Calculated properties

Ga₃Pr₅ (space group P4/ncc)
functional: r2SCAN meta-GGA
total magnetization excluding 4f moments: 0.66 μB per formula unit
μ₀M (excl. 4f moments): 0.033 T
percent spin polarization at the Fermi level excluding 4f moments: -5

YSbTe (space group P4/nmm)
functional: HSE06 hybrid DFT
calculated SOC-corrected band gap: 0.00 eV

C₁₁H₁₁F₃N₂O₃S (space group P1̄)
functional: r²SCAN+rVV10 shifted to the HSE06 gap
direct absorption edge (α = 1 μm⁻¹): 4.80 eV
calculated onset energy in excess of the band gap Eg: 0.03 eV
direct absorption edge (α = 10 μm⁻¹): 4.81 eV
direct contribution to the absorption coefficient at 589 nm: 0.00 per μm
theoretical maximum power conversion efficiency of a 0.5 μm thick solar cell from direct absorption: 0.0 %

Rb2PbSn2S4 (space group C2/m)
functional: r²SCAN+rVV10
effective mass of holes in the b direction: 0.22 m_0
hole mass along the a-axis: 1.9 m_0
effective mass of holes along c*: 10 m_0

MgTe (space group Pmmn)
functional: r²SCAN+rVV10
average Bader volume of Mg: 7.6 Å³
average Bader volume of Te: 61.8 Å³

ZnMg₂Sr₃ (space group P4/mmm)
functional: r2SCAN meta-GGA
real dielectric function ε1(633 nm): -5.8
ε2 at 633 nm: 12

CoFe₂ (space group P3̄m1)
functional: r2SCAN meta-GGA
bulk elastic modulus: 197 GPa

Sc₂Te₃ (space group R3̄)
functional: r²SCAN shifted to the HSE06 gap + spin-orbit coupling
calculated onset energy in excess of the band gap Eg: 0.21 eV
direct absorption edge (α = 10 μm⁻¹): 1.66 eV
direct contribution to the absorption coefficient at 589 nm: 25 per μm
theoretical maximum power conversion efficiency of a 0.5 μm thick solar cell from direct absorption: 16.4 %

In₃PdLa₂CaGe₂ (space group Amm2)
functional: r2SCAN meta-GGA
cell volume per atom: 24.5 A^3/atom

CsZn₂BO₃F₂ (space group R32)
functional: r2SCAN meta-GGA
shortest B–O bond length: 1.37 angstrom
shortest Zn–F bond length: 1.87 angstrom
shortest Cs–F bond length: 3.07 angstrom

OsICl₆ (space group C2/m)
functional: r²SCAN+rVV10
spacing between the uppermost valence band and the next one of like spin: 0.26 eV

MnGeO (space group P1)
functional: HSE06 hybrid DFT
calculated electronic band gap: 0.00 eV